Simulation summary

According to r²SCAN+rVV10, Ta(NtBu)(NEt2)3 adsorbed on Si(100)-(2×1), with one Cl on each dimer atom (coverage 0.42 per nm², intact) (remark: not checked against measurements; the gap nearly closes, so it's sensitive to the cell and method) has an adsorption energy, negative when adsorption is favourable of -0.73 eV.

According to r²SCAN+rVV10, trifluoroacetylacetone (enol) adsorbed on bare Ru(0001) (coverage 0.99 per nm², intact) (remark: this method missed its lab check) has an adsorption energy, negative when adsorption is favourable of -2.51 eV.

At the ωB97M-V//r²SCAN+rVV10 level, MeSO3H adsorbed on amorphous SiO2 with 4.1 OH per nm² (adsorbed without dissociation, 0.69/nm²) (remark: the same calculation in r2SCAN+rVV10 missed its lab check; distant slab atoms move, so it may depend on the cell's size; one small patch, and a learned potential made the glass; the surface is metastable, as it has a lower form) shows an adsorption energy, negative when adsorption is favourable of -1.24 eV.

According to r²SCAN+rVV10//rev-vdW-DF2, RhCl₃(ads) on RhAl(110) with Al/Rh termination (remark: the same calculation in rev-vdW-DF2 missed its lab check; some starts fell apart, so it may be short-lived) has a surface binding energy of the adsorbate, Eb (negative if bound) of -4.97 eV and a formation energy relative to Rh(s), HCl(g) and H₂(g) of -2.37 eV.

At the RPBE//rev-vdW-DF2 level, cyclo-C(CH₂CH₃)CH₂CH₂CHCHCH adsorbed on Mo(110) (remark: the same calculation in rev-vdW-DF2 missed its lab check) shows a surface binding energy of the adsorbate, Eb (negative if bound) of -0.65 eV and an E_form using CH₄ gas and H₂ gas as references of 8.05 eV.

According to optB88-vdW//rev-vdW-DF2, SiO(ads) on Al₃Ti(110) with Al termination (remark: the same calculation in rev-vdW-DF2 missed its lab check; some starts fell apart, so it may be short-lived) has a surface binding energy of the adsorbate, Eb (negative if bound) of -2.55 eV and an energy of formation from H₂O(g), SiH₄(g) and H₂(g) of -1.33 eV.

According to r²SCAN+rVV10//rev-vdW-DF2, CO(ads) on CoSi₂(110) with Co/Si termination (remark: the same calculation in rev-vdW-DF2 missed its lab check) has a surface binding energy of the adsorbate, Eb (negative if bound) of -1.85 eV and an energy of formation from CH₄(g), H₂O(g) and H₂(g) of 1.22 eV.

According to r²SCAN+rVV10, ZrCl4 adsorbed on amorphous Si3N4 with 4.3 NH2 and 4.3 NH per nm² (coverage 0.86 per nm², intact) (remark: not checked against measurements; one small patch, and a learned potential made the glass; the surface is metastable, as it has a lower form) has an adsorption energy, negative when adsorption is favourable of -2.08 eV.

At the HSE06-D3//r²SCAN+rVV10 level, trisilylamine adsorbed on bare Ge(100), with buckled dimers (p(2×2)) (adsorbed without dissociation, 0.78/nm²) (remark: the same calculation in r2SCAN+rVV10 missed its lab check; at best metastable, as a reacted form is lower in r2SCAN+rVV10) shows an adsorption energy, negative when adsorption is favourable of -1.11 eV.

At the ωB97M-V//r²SCAN+rVV10 level, Ta(NtBu)(NEt2)3 adsorbed on fluorinated α-Al2O3(0001), with 15.3 bridging F per nm² (adsorbed without dissociation, 0.73/nm²) (remark: not checked against measurements) shows an adsorption energy, negative when adsorption is favourable of -0.96 eV.

At the r²SCAN+rVV10 level, SiF2 adsorbed on hydroxylated monoclinic HfO2(-111), with 2.3 terminal OH and 2.3 bridging OH per nm² (coverage 0.76 per nm², intact) (remark: not checked against measurements) shows an adsorption energy, negative when adsorption is favourable of -2.24 eV.

According to optB88-vdW//rev-vdW-DF2, Ti(CH3)2Cp2 adsorbed on Si-terminated C54-TiSi2(111) precovered with 17.6 Ti per nm² (lateral cell area: 1.82 nm²) (remark: the same calculation in rev-vdW-DF2 missed its lab check on clean surfaces; the program warned about an electronic state; it may split as it lands) has a surface binding energy of the adsorbate, Eb (negative if bound) of -2.80 eV.

At the rev-vdW-DF2 level, RuCpEt(CO)2 adsorbed on bare TiN(100) (coverage 0.86 per nm², intact) (remark: the same calculation in r2SCAN+rVV10 missed its lab check) shows an adsorption energy, negative when adsorption is favourable of -1.28 eV.

According to r²SCAN+rVV10//rev-vdW-DF2, IrF₄ adspecies on the Si-terminated (011) surface of IrSi (cell axes b < a < c) (remark: the same calculation in rev-vdW-DF2 missed its lab check; some starts fell apart, so it may be short-lived) has a surface binding energy of the adsorbate, Eb (negative if bound) of -4.97 eV and a formation energy relative to Ir(s), HF(g) and H₂(g) of -0.34 eV.

At the optB88-vdW//rev-vdW-DF2 level, N2 adsorbed on Si-terminated tetragonal MoSi2(112) (remark: the same calculation in rev-vdW-DF2 missed its lab check) shows a surface binding energy of the adsorbate, Eb (negative if bound) of -0.16 eV and an E_form using NH₃ gas and H₂ gas as references of 1.39 eV.

At the optB88-vdW//rev-vdW-DF2 level, SiH₃N(CH₃)₂ adsorbed on RhSi(011) (MnP type, b < a < c setting) with Si termination (remark: the same calculation in rev-vdW-DF2 missed its lab check; some starts fell apart, so it may be short-lived) shows a surface binding energy of the adsorbate, Eb (negative if bound) of -1.70 eV and a formation energy referenced to gas-phase CH₄, NH₃, SiH₄ and H₂ of -0.12 eV.

According to RPBE//rev-vdW-DF2, CO₂_ads on tungsten (110) (remark: the same calculation in rev-vdW-DF2 missed its lab check) has a surface binding energy of the adsorbate, Eb (negative if bound) of -0.70 eV and an energy of formation from H₂O(g), CH₄(g) and H₂(g) of 1.32 eV.

At the rev-vdW-DF2//r²SCAN+rVV10 level, HfI₄ on 4H-polytype SiC(0001) whose top Si atoms each carry one OH (adsorbed without dissociation, 1.02/nm²) (remark: not checked against measurements; an idealized termination) shows an adsorption energy, negative when adsorption is favourable of -0.49 eV.